Computed values

According to r2SCAN, GaHf2Ni2Pd2Zn (P-4m2) ((2,2) superlattice) has an average volume per atom of 15 Å^3/atom.
According to HSE06, CaMgO2S2Zn2 (P3m1) ((2,2) superlattice) has an average volume per atom of 16 Å^3/atom.